Simulation summary

Within r²SCAN, substitutional niobium on the tungsten site (NbW) in B2 W0.5Mo0.5 (25% Nb doping) is found to have a unit-cell parameter a of 3.176 Å, a mean distance between the dopant and its 8 nearest neighbours of 2.751 Å and a ΔV_atom/V_atom of 1.281 %.

Substitutional tellurium on the arsenic site (TeAs) (site 1 of 2) in B4PAs2Sb (space group Cm) (1/12 substitution) was studied in HSE06, where its ΔE_sub equals 2.7 eV.